Relaxed structures from a DFT study of Ru at the Σ5 (001) twist grain boundary in fcc Ir

They can include metastable forms and reference structures, such as a clean host or a free molecule. Learned potentials proposed many of the starting structures, and made any amorphous part.

A bicrystal and its third vector (Ir139Ru), relaxed in r2SCAN:
140
Lattice="6.0794 6.0794 0.0023 -6.0794 6.0794 -0.0015 -1.2142 -2.4312 27.4303" pbc="T T T"
Ir 0.001 0.001 0.861
Ir 0.001 6.081 0.862
Ir -1.227 2.446 1.169
Ir 1.235 3.634 1.171
Ir -2.442 4.849 1.169
Ir 3.638 4.849 1.172
Ir -3.632 7.31 1.168
Ir 2.448 7.31 1.169
Ir -1.227 8.525 1.169
Ir 1.235 9.714 1.171
Ir 0.609 1.812 3.001
Ir -3.036 3.039 3.037
Ir 3.044 3.039 3.039
Ir -0.602 4.269 3
Ir -4.264 5.475 3
Ir 1.816 5.475 3.002
Ir -1.808 6.685 3
Ir 4.271 6.685 3.001
Ir 0.609 7.891 3.001
Ir -0.602 10.348 3
Ir 0.004 0 4.941
Ir -1.201 2.434 4.936
Ir 1.208 3.645 4.938
Ir -2.431 4.875 4.935
Ir 3.649 4.874 4.938
Ir 0.004 6.08 4.94
Ir -3.641 7.284 4.936
Ir 2.439 7.284 4.938
Ir -1.201 8.514 4.936
Ir 1.208 9.724 4.938
Ir 0.627 1.82 6.862
Ir -3.035 3.039 6.859
Ir 3.044 3.039 6.862
Ir -0.618 4.258 6.859
Ir -4.255 5.457 6.859
Ir 1.825 5.457 6.861
Ir -1.816 6.701 6.861
Ir 4.263 6.701 6.862
Ir 0.627 7.899 6.862
Ir -0.618 10.338 6.86
Ir 0.004 -0.001 8.783
Ir -1.199 2.434 8.784
Ir 1.21 3.644 8.785
Ir -2.429 4.873 8.784
Ir 3.649 4.873 8.785
Ir 0.005 6.078 8.783
Ir -3.64 7.283 8.785
Ir 2.439 7.284 8.786
Ir -1.2 8.513 8.784
Ir 1.21 9.724 8.786
Ir -1.807 0.604 10.719
Ir 0.611 1.809 10.722
Ir -3.036 3.039 10.682
Ir 3.045 3.039 10.685
Ir -0.601 4.266 10.719
Ir -4.263 5.473 10.722
Ir 1.818 5.473 10.722
Ir -1.807 6.684 10.721
Ir 0.61 7.888 10.721
Ir -0.601 10.346 10.72
Ir -1.227 2.445 12.55
Ir -4.845 3.631 12.55
Ir 1.235 3.634 12.551
Ir -2.44 4.847 12.552
Ir 3.641 4.848 12.554
Ir -3.629 7.31 12.551
Ir 2.451 7.309 12.552
Ir -1.226 8.523 12.552
Ir 0.009 -0.001 12.859
Ir 0.008 6.074 12.855
Ir -3.032 3.04 14.588
Ir 3.058 3.044 14.604
Ir -0.583 1.811 14.889
Ir -5.475 4.273 14.891
Ir 0.607 4.276 14.888
Ir -1.797 5.49 14.886
Ir 4.287 5.483 14.889
Ir -4.264 6.678 14.886
Ir 1.814 6.679 14.888
Ir -0.588 7.898 14.895
Ir -2.419 1.223 16.712
Ir 1.247 2.438 16.715
Ir -1.217 3.651 16.71
Ir -3.644 4.85 16.713
Ir 2.452 4.851 16.713
Ir -2.418 7.322 16.712
Ir 1.229 8.516 16.717
Ru -1.215 9.737 16.698
Ir 0.008 -0.006 16.759
Ir 0.007 6.093 16.758
Ir -1.824 -0.607 18.645
Ir -0.594 1.838 18.65
Ir -3.032 3.043 18.644
Ir 3.056 3.046 18.641
Ir -5.474 4.245 18.64
Ir 0.616 4.249 18.648
Ir -1.829 5.481 18.648
Ir -0.599 7.924 18.648
Ir -4.234 6.688 18.655
Ir 1.847 6.687 18.657
Ir 0.011 -0.004 20.579
Ir -2.417 1.231 20.573
Ir -4.862 2.429 20.569
Ir 1.216 2.426 20.576
Ir -1.207 3.658 20.563
Ir -3.634 4.87 20.575
Ir 2.442 4.867 20.572
Ir 0.013 6.073 20.584
Ir -2.415 7.308 20.57
Ir -1.208 9.737 20.563
Ir -1.811 -0.593 22.495
Ir -0.6 1.817 22.497
Ir -3.042 3.046 22.488
Ir 3.037 3.047 22.489
Ir -5.449 4.256 22.495
Ir 0.63 4.257 22.497
Ir -1.811 5.487 22.497
Ir -4.245 6.691 22.5
Ir 1.835 6.692 22.502
Ir -0.6 7.898 22.496
Ir 0.021 0.004 24.436
Ir -2.435 1.221 24.431
Ir -4.853 2.427 24.432
Ir 1.227 2.428 24.434
Ir -1.208 3.649 24.39
Ir -3.636 4.879 24.432
Ir 2.443 4.879 24.434
Ir 0.02 6.084 24.435
Ir -2.437 7.301 24.433
Ir -1.209 9.729 24.39
Ir -1.803 -0.618 26.261
Ir -0.609 1.843 26.264
Ir -3.013 3.056 26.264
Ir 3.066 3.057 26.266
Ir -5.48 4.247 26.263
Ir 0.599 4.248 26.265
Ir -1.803 5.461 26.262
Ir -0.61 7.922 26.264
Ir -4.246 6.692 26.565
Ir 1.834 6.692 26.566

A bicrystal and its third vector (Ir69Ru), relaxed in r2SCAN:
70
Lattice="6.0794 0 0.0027 0 6.0794 0.0009 -1.2106 -2.4291 27.4217" pbc="T T T"
Ir 0.004 0.002 0.862
Ir 2.451 1.231 1.169
Ir 4.856 2.447 1.171
Ir 1.238 3.636 1.171
Ir 3.641 4.849 1.172
Ir 4.275 0.606 3.001
Ir 0.612 1.813 3.001
Ir 3.047 3.04 3.039
Ir 5.481 4.27 3.002
Ir 1.819 5.475 3.002
Ir 0.008 0.001 4.94
Ir 2.442 1.206 4.938
Ir 4.882 2.435 4.938
Ir 1.212 3.645 4.938
Ir 3.652 4.875 4.938
Ir 4.267 0.622 6.862
Ir 0.631 1.821 6.862
Ir 3.048 3.04 6.862
Ir 5.465 4.259 6.861
Ir 1.829 5.458 6.861
Ir 0.008 -0.001 8.783
Ir 2.443 1.204 8.786
Ir 4.884 2.435 8.786
Ir 1.214 3.646 8.786
Ir 3.654 4.874 8.786
Ir 1.821 -0.606 10.722
Ir 4.277 0.605 10.722
Ir 0.614 1.809 10.721
Ir 3.048 3.039 10.685
Ir 5.482 4.267 10.722
Ir 2.455 1.232 12.552
Ir 4.856 2.445 12.553
Ir 1.237 3.633 12.551
Ir 3.643 4.849 12.555
Ir 0.013 -0.003 12.852
Ir 3.061 3.048 14.605
Ir 4.29 -0.589 14.887
Ir 1.818 0.605 14.887
Ir -0.581 1.825 14.893
Ir 0.607 4.282 14.89
Ir 2.451 -1.229 16.707
Ir 3.668 1.243 16.708
Ir 1.24 2.446 16.711
Ru 4.867 3.665 16.694
Ir 0.006 0.007 16.754
Ir 4.256 -0.599 18.639
Ir 1.85 0.613 18.649
Ir -0.594 1.851 18.64
Ir 3.059 3.052 18.634
Ir 0.61 4.252 18.634
Ir 2.45 -1.204 20.568
Ir 0.016 -0.001 20.575
Ir 3.666 1.237 20.566
Ir 1.219 2.433 20.566
Ir 4.876 3.664 20.556
Ir 0.634 -1.817 22.488
Ir 4.272 -0.587 22.489
Ir 1.838 0.618 22.493
Ir -0.596 1.824 22.488
Ir 3.041 3.053 22.481
Ir 2.447 -1.194 24.426
Ir 0.024 0.01 24.426
Ir 3.648 1.227 24.426
Ir 1.23 2.433 24.425
Ir 4.875 3.655 24.384
Ir 0.603 -1.826 26.256
Ir 4.281 -0.612 26.254
Ir -0.605 1.849 26.256
Ir 3.07 3.062 26.258
Ir 1.839 0.617 26.559
